{"compound": "4H-silicon carbide", "system": "hydrogen in an interstitial position paired with substitutional vanadium on the silicon site, 4H polytype, charge -2, spin 1, on the quasi-cubic site of Si, about Cs symmetry, nucleus: Si with 4 C at 1.82 to 1.90 Å, 3.11 Å from the atom with the most spin, mean of 2 alike", "method": "HSE", "remark": "the isotropic part lacks core polarization", "Fermi-contact hyperfine coupling a for silicon-29 [MHz]": -15.9, "b(²⁹Si) (A∥ = a + 2b) [MHz]": -0.95}